DFT results

Compound; Symmetry; Case; Theory; Electronic DOS in a window of about ±0.2 eV centered on the Fermi energy [states/eV per atom]
Mo4Ta3; R-3m; (0001) surface, 19.5 Å slab; DFT-HSE06; 0.528